First-principles data

Pt3TeS5 (space group Cm) by rVV10 → mean density of states in a window of roughly ±0.4 eV centred on EF 0.212 states/eV per atom